Simulation summary

Al2GaN3 in C2/m, P on the N site (site 1 of 4), sublattice concentration 1/18; SOGGA (remark: doubtful: it includes the strain energy of another functional's geometry); energy of substitution: 5.0 eV